When delta-molybdenum mononitride in P63mc is calculated with LDA, the DOS near EF (about ±0.4 eV) is 0.390 states/eV per atom.
We ran r²SCAN on a Si substitutional on As in ordered InP0.5As0.5 in R-3m (x_Si = 14.3%) and found that its DOS near EF (about ±0.4 eV) is 0.426 states/eV per atom.
We ran optB88-vdW on Sb substituting for W (site 2 of 2) in WN in P63/mmc (1 in 16) and found that its DOS near EF (about ±0.4 eV) is 0.362 states/eV per atom.
When neutral antisite N on the C sublattice in Hf3CN2 in I4/mmm (supercell of 30 atoms) is calculated with PW91, the DOS near EF (about ±0.4 eV) is 0.239 states/eV per atom.